## Mn substituting for Co at the Σ11 (113)[1-10] symmetric tilt grain boundary in fluorite CoSi2, 1.07 solute atoms/nm²
RPBE results
remark: not checked against measurements
segregation energy at the most favourable site relative to the corresponding bulk CoSi2 site, negative if bound: -0.99 eV